Within PBE0-D3(BJ)//ωB97X-D3(BJ), the gas-phase dissociative ionization e⁻ + ZrCl3(OiPr) → ZrCl2(OiPr)⁺ + Cl + 2 e⁻ (remark: not checked against measurements) is found to have a thermochemical threshold at 0 K of 11.92 eV.